First-principles data

1. (10-10)-oriented Pd₃Au₃Ga₂ surface (P-62m), thickness t = 6.1 Å: HSE06 hybrid DFT (remark: doubtful: it includes the strain energy of another functional's geometry) surface energy 1.1 J/m²
2. (10-10)-oriented CrPdAs surface (P-62m), thickness t = 22.4 Å: PET-OMat-S (machine-learned potential) surface energy 0.9 J/m²